Calculated properties

DFT-PBEsol gives HfFeRhTl (space group F-43m) a bulk modulus B of 188 GPa.
DFT-HSE06 predicts that Cu3Ga3SiSe8 (space group P-4) has a calculated lowest direct bandgap of 2.015 eV.